Calculated properties

trigonal CaMg₂S₃ [P-3m1] was studied in r²SCAN, where its closest Mg–S contact distance equals 2.63 Å and its closest Ca–S contact distance equals 2.79 Å. Within r²SCAN, FePd5Cu4 [P4/mmm] is found to have a closest Pd–Cu contact distance of 2.57 Å and a closest Fe–Pd contact distance of 2.59 Å. tetragonal TmNi₂Si₂ [I4/mmm] was studied in r²SCAN, where its closest Ni–Si contact distance equals 2.28 Å and its closest Tm–Si contact distance equals 3.01 Å. monoclinic RbSrNbSe₄ [P2₁/m] was studied in r2SCAN+rVV10, where its closest Nb–Se contact distance equals 2.39 Å, its closest Sr–Se contact distance equals 3.16 Å and its closest Rb–Se contact distance equals 3.44 Å. Within r²SCAN, SrPd2Pt [R-3m] is found to have a closest Pd–Pt contact distance of 2.68 Å, a closest Sr–Pd contact distance of 3.14 Å and a closest Sr–Pt contact distance of 3.18 Å. trigonal NiCr₅O₉ [P-3] was studied in r2SCAN+U, where its closest Cr–O contact distance equals 1.85 Å and its closest Ni–O contact distance equals 1.99 Å. Within r²SCAN, monoclinic Fe₂Ni₂Ir₅ [C2/m] is found to have a closest Ni–Ir contact distance of 2.59 Å, a closest Fe–Ir contact distance of 2.62 Å and a d_NN(Ir–Ir) of 2.63 Å. NaTl-type LiZn was studied in r²SCAN, where its closest Li–Zn contact distance equals 2.64 Å.